[HSE] Ga7AlAs8 [F-43m, no. 216], Sn(Ga), atomically ordered alloy, substitution at the 4a Wyckoff site, 4 neighbouring As atoms, average site–As distance 2.46 Å: nearest-neighbour Sn–As distance, charge state +1 = 2.58 angstrom, magnitude of the Sn displacement from its lattice site for defect charge +1 = 0.02 angstrom